At the DFT-PBE level, cadmium substituting for antimony (Cd_Sb) in A15 Ti₃Sb (25% Cd-doped) (remark: doubtful: the average over energy may be far from the value at the Fermi level itself, and can even change the other way) shows an average DOS within approximately ±0.4 eV of the Fermi level of 1.409 states/eV per atom. At the DFT-PBE level, a neutral silicon vacancy defect (Vac_Si) (site 3 of 7) in monoclinic Ta₂W₂GeSi₇ (Cm) (calculated in a cell of 36 atoms) shows an average DOS within approximately ±0.4 eV of the Fermi level of 0.312 states/eV per atom. At the RPBE level, neutral interstitial zirconium (Zrᵢ) in tetragonal ZrSnTe (P4/nmm) (calculated in a cell of 24 atoms) shows an average DOS within approximately ±0.4 eV of the Fermi level of 0.505 states/eV per atom. At the DFT (LDA) level, hexagonal NbSe₂ (P6₃/mmc) (remark: doubtful) shows an average DOS within approximately ±0.4 eV of the Fermi level of 0.706 states/eV per atom. At the rev-vdW-DF2 level, Pt2GeSi (Pm) shows an average DOS within approximately ±0.4 eV of the Fermi level of 0.269 states/eV per atom. At the rVV10 level, neutral interstitial tungsten (Wᵢ) in monoclinic WTiMo₂Te₈ (Cm) (calculated in a cell of 24 atoms) shows an average DOS within approximately ±0.4 eV of the Fermi level of 0.272 states/eV per atom. At the DFT (LDA) level, hexagonal Be₉Mg₂Ga (P6̄2m) shows an average DOS within approximately ±0.4 eV of the Fermi level of 0.156 states/eV per atom. At the DFT-r2SCAN level, hafnium substituting for zirconium (Hf_Zr) (next to 6 C) in rhombohedral Zr₄C₃N (R3̄m) (25% Hf-doped) shows an average DOS within approximately ±0.4 eV of the Fermi level of 0.156 states/eV per atom. At the DFT-PBE level, Co4Al3Fe (Im-3m) shows an average DOS within approximately ±0.4 eV of the Fermi level of 0.474 states/eV per atom, a degree of spin polarisation around EF of 30.14 % and a largest local spin magnetic moment μ_spin of 2.665 μB. At the DFT-PBEsol level, a neutral carbon vacancy defect (Vac_C) (next to 4 Mo and 2 Nb) in orthorhombic NbMoC₂ (Pmm2) (calculated in a cell of 32 atoms) shows an average DOS within approximately ±0.4 eV of the Fermi level of 0.533 states/eV per atom. At the vdW-DF-cx level, a neutral single vacancy (Vac_In) in rhombohedral In (R3̄m) (calculated in a cell of 27 atoms) shows an average DOS within approximately ±0.4 eV of the Fermi level of 0.458 states/eV per atom. At the DFT (LDA) level, tetragonal Ti₂CuAl (P4/mmm) shows an average DOS within approximately ±0.4 eV of the Fermi level of 0.998 states/eV per atom. According to DFT-PBE, niobium substituting for titanium (Nb_Ti) in a sheet of ordered Zr₀.₅Ti₀.₅Se₂ (16.7% Nb-doped) (remark: doubtful: the average over energy may be far from the value at the Fermi level itself, and can even change the other way) has an average DOS within approximately ±0.4 eV of the Fermi level of 0.251 states/eV per atom. At the DFT-PBEsol level, tetragonal Si₂GeC (P4̄m2) shows an average DOS within approximately ±0.4 eV of the Fermi level of 0.212 states/eV per atom. According to DFT-PBE, a neutral B interstitial in TiZr2N3 (P-3m1) (24-atom cell) has an average DOS within approximately ±0.4 eV of the Fermi level of 0.367 states/eV per atom. At the DFT-PBEsol level, ruthenium substituting for cobalt (Ru_Co) (next to 3 Co, 4 Fe and 5 Ni) in monoclinic Fe₃Co₄Ni₅ (Pm) (1 of 8 replaced) shows an average DOS within approximately ±0.4 eV of the Fermi level of 0.986 states/eV per atom, a degree of spin polarisation around EF of -27.82 %, a total spin magnetic moment of the cell of 32.01 μB and a largest local spin magnetic moment μ_spin of 2.677 μB. At the DFT-PBEsol level, molybdenum substituting for aluminum (Mo_Al) in B2 AlRh (Pm3̄m) (25% Mo-doped) shows an average DOS within approximately ±0.4 eV of the Fermi level of 0.901 states/eV per atom, a degree of spin polarisation around EF of 25.04 %, a total spin magnetic moment of the cell of 1.567 μB and a largest local spin magnetic moment μ_spin of 0.804 μB. At the DFT-r2SCAN level, B2 FeCo (Pm3̄m) (remark: doubtful) shows an average DOS within approximately ±0.4 eV of the Fermi level of 0.385 states/eV per atom and a degree of spin polarisation around EF of -33.89 %. According to DFT-PBE, orthorhombic ZrTaMo₂Si₈ (C222) has an average DOS within approximately ±0.4 eV of the Fermi level of 0.360 states/eV per atom. At the DFT-PBE level, Cu3Al5 (Pmm2) shows an average DOS within approximately ±0.4 eV of the Fermi level of 0.334 states/eV per atom. At the DFT-PBE level, Ga substituting for Al in V3Al (Pm-3n) (25% Ga) (remark: doubtful) shows an average DOS within approximately ±0.4 eV of the Fermi level of 1.462 states/eV per atom, a degree of spin polarisation around EF of -3.78 % and a total spin magnetic moment of the cell of 2.304 μB. At the PW91 level, orthorhombic LiZn (Cmmm) shows an average DOS within approximately ±0.4 eV of the Fermi level of 0.308 states/eV per atom. According to DFT-PBE, orthorhombic ZrTiN (Pmn2₁) has an average DOS within approximately ±0.4 eV of the Fermi level of 0.552 states/eV per atom. At the DFT-r2SCAN level, cubic Cs (Im3̄m) shows an average DOS within approximately ±0.4 eV of the Fermi level of 1.162 states/eV per atom.